* Be(0001)/LiCl(001) (rock salt type): r²SCAN+rVV10 interface spacing 3.47 Å
* Au(111)/BaO-terminated BaTiO3(001) (cubic perovskite type): r²SCAN+rVV10 interface spacing 3.30 Å
* Be(0001)/Al2O3(100) (β-gallia structure): r²SCAN+rVV10 interface spacing 3.22 Å
* Sb(0001)/PbWO4(101) (scheelite type): r²SCAN+rVV10 interface spacing 2.90 Å
* Ag(111)/Sr-terminated SrMoO3(001) (cubic perovskite type): r²SCAN+rVV10 interface spacing 3.08 Å
* monolayer SnSe on TaN(110): r²SCAN+rVV10 (remark: the sheet didn't stay whole) interface distance d 2.125 Å
* Sb(0001)/ThO2(110) (fluorite type): r²SCAN+rVV10 interface spacing 3.14 Å
* Sb(0001)/B-terminated ReB2(0001) (rhenium diboride type): r²SCAN+rVV10 interface spacing 2.88 Å